Computed values

Q: What does LDA give for the (100) surface of Ti3CN2 (P21/m) (10.5 Å film)?
A: The density of states within about 0.2 eV of the Fermi level is 0.410 states/eV per atom.

Q: What does PBEsol give for a (1 0 0) slab of LaPd2Ge2 (I4/mmm) (4.3 Å slab)?
A: The density of states within about 0.2 eV of the Fermi level is 0.833 states/eV per atom.

Q: What does r2SCAN give for Pt2Si3 (P63/mmc)?
A: The density of states within about 0.2 eV of the Fermi level is 0.265 states/eV per atom.

Q: What does r²SCAN+SOC give for a (1 1 0) slab of fcc Th (10.5 Å slab)?
A: The density of states within about 0.2 eV of the Fermi level is 1.688 states/eV per atom.

Task: estimate the PBEsol result for a (101)-oriented film of CaCo2As2 (about 7 Å thick, orientation given in the ordered crystal's axes, with phosphorus in place of the outermost arsenic).
Answer: density of states within about 0.2 eV of the Fermi level 0.578 states/eV per atom

Q: What does r2SCAN give for a (11-20) slab of WMo6 (R-3) (5.9 Å slab)?
A: The density of states within about 0.2 eV of the Fermi level is 0.944 states/eV per atom.

Task: estimate the LDA result for the (010) surface of VTaNbC3 (Imm2) (4.4 Å film).
Answer: density of states within about 0.2 eV of the Fermi level 0.422 states/eV per atom

Task: estimate the PBE result for a (0 1 0) slab of TaNb (Cmmm) (9.3 Å slab).
Answer: density of states within about 0.2 eV of the Fermi level 1.291 states/eV per atom